We ran rev-vdW-DF2 on H2 adsorbed on Mo(110) precovered with 6.2 Br per nm² (1.12 nm² cell) (remark: this method missed its lab check on clean surfaces) and found that its ΔE<sub>ads</sub> (negative for stable adsorption) is -0.32 eV.
When Mo(C<sub>6</sub>H<sub>6</sub>)<sub>2</sub> adsorbed on the amorphous SiO<sub>2</sub> surface carrying 4.1 OH per square nanometre (coverage 0.69 per nm², intact) is calculated with rev-vdW-DF2//r2SCAN+rVV10 (remark: the same calculation in r2SCAN+rVV10 missed its lab check; one small patch, and a learned potential made the glass; the surface is metastable, as it has a lower form), the binding energy to the surface (negative if bound) is -0.94 eV.
When H<sub>2</sub>O<sub>2</sub>(ads) on surface-fluorinated α-phase Al<sub>2</sub>O<sub>3</sub>(0001) with 15.3 bridging F per 100 Å² (coverage 0.73 per nm², intact) is calculated with HSE06-D3//r2SCAN+rVV10 (remark: not checked against measurements), the binding energy to the surface (negative if bound) is -0.19 eV.
When HCOOH adsorbed on amorphous Si3N4 with 4.3 NH2 and 4.3 NH per nm² (coverage 0.86 per nm², intact) is calculated with RPBE-D3//r2SCAN+rVV10 (remark: not checked against measurements; one small patch, and a learned potential made the glass; the surface is metastable, as it has a lower form), the binding energy to the surface (negative if bound) is -0.92 eV.
We ran RPBE//rev-vdW-DF2 on SiF<sub>4</sub>/NiSi(111) with mixed Ni/Si termination (remark: the same calculation in rev-vdW-DF2 missed its lab check) and found that its ΔE<sub>ads</sub> (negative for stable adsorption) is 0.09 eV and its energy of formation from HF(g), SiH<sub>4</sub>(g) and H<sub>2</sub>(g) is -4.54 eV.
When ZrCl<sub>4</sub> on the aminated (001) surface of monoclinic HfO<sub>2</sub>, carrying 3.8 bridging NH<sub>2</sub> and 3.8 bridging OH groups per nm² (coverage 0.95 per nm², intact) is calculated with HSE06-D3//r2SCAN+rVV10 (remark: not checked against measurements; the surface is metastable, as it has a lower form), the binding energy to the surface (negative if bound) is -2.65 eV.
When RuO<sub>4</sub> at the mono-H-terminated Si(111) surface, one H per topmost Si (coverage 0.87 per nm², intact) is calculated with RPA+rSE@PBEsol//r2SCAN+rVV10 (remark: not checked against measurements; at best metastable, as a reacted form is lower in r2SCAN+rVV10; a bond of the surface opens), the binding energy to the surface (negative if bound) is -2.97 eV.
When SiH4 adsorbed on bare Cu(100) (coverage 0.99 per nm², intact) is calculated with RPA@PBEsol//r2SCAN+rVV10 (remark: not checked against measurements; the RPA's k-mesh may be too coarse; at best metastable, as a reacted form is lower in r2SCAN+rVV10), the binding energy to the surface (negative if bound) is -0.12 eV.
When BCl3 adsorbed on GaN(0001), with NH2 on three in four of the top Ga atoms and NH3 on the rest (coverage 0.95 per nm², intact) is calculated with rev-vdW-DF2//r2SCAN+rVV10 (remark: not checked against measurements; the slab has an unscreened polarization field), the binding energy to the surface (negative if bound) is -0.86 eV.
We ran r2SCAN+rVV10//rev-vdW-DF2 on RuO<sub>2</sub> on the (0001) surface of ruthenium precovered with 9.8 oxygen atoms per nm² (1.02 nm² cell) (remark: the same calculation in rev-vdW-DF2 missed its lab check on clean surfaces) and found that its ΔE<sub>ads</sub> (negative for stable adsorption) is -4.26 eV and its ΔE<sub>ads</sub> relative to the clean surface (positive = weaker adsorption) is 1.25 eV.
When ring fragment cyclo[CH(SiCl<sub>3</sub>)CHCHCHCH] adsorbed on the Si-terminated NiSi<sub>2</sub>(111) facet is calculated with r2SCAN+rVV10//rev-vdW-DF2 (remark: the same calculation in rev-vdW-DF2 missed its lab check), the ΔE<sub>ads</sub> (negative for stable adsorption) is -1.65 eV and the formation energy w.r.t. HCl(g) + SiH<sub>4</sub>(g) + CH<sub>4</sub>(g) + H<sub>2</sub>(g) is 2.43 eV.
When SiMe4 adsorbed on bare anatase TiO2(101) (coverage 0.86 per nm², intact) is calculated with RPBE-D3//r2SCAN+rVV10 (remark: not checked against measurements), the binding energy to the surface (negative if bound) is -0.68 eV.